Computed values

formula; space group; system; functional; remark; cell volume per atom [Å³ per atom]
LiZn2GaS4; I-42m; at a pressure of 15 GPa; r2SCAN0; -; 17
NbMnPt2; I4/mmm; -; PBEsol; not the ground state; 15
GaAl2InPAs3; Pm; -; r2SCAN; -; 23
InGa2BAs4; R3m; -0.8% biaxial strain in the (0001) plane; PET-MAD-S 1.6 (machine-learned potential); -; 22
Cs2AgAuTe2; P-6m2; ε_[0001] = -0.5%, uniaxial; HSE06; -; 37
SnGe5N8; F-43m; biaxially strained by +1.6% in the (001) plane; PET-MAD-S 1.6 (machine-learned potential); -; 11
Ta2Nb2CN; P3m1; biaxially strained by +1% in the (0001) plane; optB86b-vdW; -; 14
LuY2Cu; P4/mmm; -; r2SCAN; -; 26
RbLaIn2Cl6; R3; biaxially strained by +0.8% in the (10-10) plane; PET-OMat-S (machine-learned potential); -; 38
lead diselenide (PbSe2); I4/mcm; at a pressure of 1 GPa; LAK; -; 28
TiAgCu4; F-43m; -; PET-OMat-S (machine-learned potential); -; 13
BeZnSe2; P3m1; ε_[0001] = -1.5%, uniaxial; WC; -; 19
MgAu2ZnAl; P3m1; -; r2SCAN; -; 18
Sn4AsI2Br3; C2/m; -; PBEsol; -; 33
NiPdZn2As2; P-4m2; ε_[100] = -0.75%, uniaxial; HSE12s; -; 16
Y2AgSi; Fm-3m; -; LDA; -; 21